Computed values

amorphous Al₂O₃ film surface with an areal OH density of 7.2/nm², reaction [C2H3O2]* + WF6 → F* + [C2H3O2]WF5* at a full inhibitor layer of acetic acid (bound by AcOH + OH* → C2H3O2* + H2O; 5.4 per nm²), 1.11 nm² surface unit cell by r2SCAN+rVV10 (remark: an unconfirmed saddle; one patch of a glass that a learned potential made; other bonds change too; the reference layer relaxed to a lower form; the slab has a lower form) => transition-state Bader charge of the reacting Al atom 2.60 e, transition-state Bader charge of the reacting O atom -1.18 e, transition-state Bader charge of the reacting W atom 3.44 e, transition-state Bader charge of the reacting F atom -0.83 e